DFT results

murdochite-type Ni6MnO8 (Fm-3m), N substituting for O (6-fold site), 6.25% N by PBE (remark: not the ground state) => density of states within about 0.4 eV of the Fermi level 0.598 states/eV per atom, spin polarisation near the Fermi level -20.74 %, net spin moment of the cell 21.6 μB, largest spin moment on one atom 2.688 μB
Ru5Si3 (No. 55), neutral ruthenium-site vacancy (V(Ru)) (next to 8 Ru and 6 Si), 32-site supercell by vdW-DF2 => density of states within about 0.4 eV of the Fermi level 0.703 states/eV per atom
In2PSb (R3m), neutral P interstitial, 28-atom cell by PBEsol => density of states within about 0.4 eV of the Fermi level 0.143 states/eV per atom
VOCl, sulfur atom occupying a chlorine lattice site (S(Cl)) in a sheet, 25% S doping by PBEsol => density of states within about 0.4 eV of the Fermi level 0.666 states/eV per atom, spin polarisation near the Fermi level 90.16 %, net spin moment of the cell 7 μB, largest spin moment on one atom 1.760 μB
rocksalt TiN (No. 225), neutral titanium-site vacancy (V(Ti)), 32-site supercell by r2SCAN => density of states within about 0.4 eV of the Fermi level 0.400 states/eV per atom
TaWS4 (No. 187), antimony atom occupying a tantalum lattice site (Sb(Ta)), substitution level 1/4 by PBE+D3(BJ) (remark: doubtful) => density of states within about 0.4 eV of the Fermi level 0.215 states/eV per atom
MoSiC2 (No. 156) by rSCAN => density of states within about 0.4 eV of the Fermi level 0.385 states/eV per atom
Hf3CN2 (P-3m1), Si substituting for C, 1 in 4 by LDA => density of states within about 0.4 eV of the Fermi level 0.278 states/eV per atom
Si3C (No. 156), neutral silicon-site vacancy (V(Si)) (site 8 of 9), 36-site supercell by GFN1-xTB (tight binding) => density of states within about 0.4 eV of the Fermi level 0.153 states/eV per atom
YInN2 (P4/mmm), neutral N vacancy (next to 4 In and 2 Y), 32-atom cell by PBEsol (remark: doubtful) => density of states within about 0.4 eV of the Fermi level 0.121 states/eV per atom
ZrTi2N3 (I4/mmm), Sn substituting for Ti, 1 in 10 by LDA => density of states within about 0.4 eV of the Fermi level 0.387 states/eV per atom
ZrWSe2Te2 (No. 156), antimony atom occupying a zirconium lattice site (Sb(Zr)), substitution level 1/4 by rev-vdW-DF2 => density of states within about 0.4 eV of the Fermi level 0.395 states/eV per atom